BLYP predicts that Ge₆Ir₇Y₄ in Im3̄m, No. 229 has a formation energy of -0.81 eV/atom. DFT (r2SCAN) predicts that AsLaNZn in R3m, No. 160 has a formation energy of -0.88 eV/atom.